Simulation summary

| Formula | Space group | System | Functional | Remark | Net spin on the atom (in its Voronoi cell) [electrons] |
|---|---|---|---|---|---|
| o-hafnium oxide | Pca21 | C_O-C_O pair, charge -1, spin 1/2, on the O site with 4 Hf at a mean 2.18 Å and the O site with 4 Hf at a mean 2.18 Å, about C1 symmetry, nucleus: Hf with 6 O at 2.05 to 2.27 Å and 1 C at 2.33 Å, 3.56 Å from the atom with the most spin | r2SCAN on HSE06 geometries | the electron may be partly the host's own | 0.054 |